Computed values

| compound | symmetry | case | functional | volume per atom [Å3/atom] |
|---|---|---|---|---|
| TeP₂O₆F₂ | P3̄, No. 147 | +1% biaxial strain in the (0001) plane | r²SCAN+D3(BJ) | 14.3 |